| Compound | Symmetry | System | Method | Remark | Result |
|---|---|---|---|---|---|
| diamond cubic Si | Fd-3m | S on Si's site next to interstitial H, charge 0, spin 1/2, about C3v symmetry | HSE | the cell is far too small for this state | integrated spin density summed over all H sites 0.00 electrons; integrated spin density summed over all S sites 0.04 electrons; integrated spin density summed over all Si sites 0.95 electrons |
| HfZrO₄ (HZO) | No. 7 | substitutional W impurity at the Hf site neighboring the H interstitial, polar o-phase, layer-ordered Hf/Zr (alternating (001) planes), q = +1, S = 1 state, quasi-C1 symmetry | HSE | - | integrated spin density summed over all H sites 0.02 electrons; integrated spin density summed over all Hf sites 0.02 electrons; integrated spin density summed over all O sites 0.40 electrons; integrated spin density summed over all W sites 1.52 electrons; integrated spin density summed over all Zr sites 0.04 electrons |